Simulation summary

Within WC, Ta₂WNb₂ (I4mm, tetragonal) is found to have a theoretical energy gap of 0.00 eV. Within WC, Ta₅V₂ (R3̄m, rhombohedral) is found to have a theoretical energy gap of 0.00 eV. PbSe₂ (I4/mcm, tetragonal) (uniaxial strain ε = -1.5% along [100]) was studied in optB88-vdW, where its theoretical energy gap equals 0.00 eV. Li2NaAuO (P4/mmm) was studied in PBEsol, where its theoretical energy gap equals 1.15 eV. MgHgZn₃S₅ (R3m, rhombohedral) (in the unit cell of CdHgZn₃S₅) was studied in HSE06, where its theoretical energy gap equals 1.93 eV. GaSb₃N₃As (P3m1, trigonal) was studied in HSE06 (remark: doubtful: this method may have relaxed the cell to another structure than the given one), where its theoretical energy gap equals 0.72 eV. Hf₃ZrGe₄Sb₄ (I4mm, tetragonal) (under 2 GPa) was studied in HSE06, where its theoretical energy gap equals 0.00 eV. CdBeSSe (Pmn2₁, orthorhombic) ((001) in-plane biaxial strain of +1.6%) was studied in HSE06, where its theoretical energy gap equals 2.94 eV.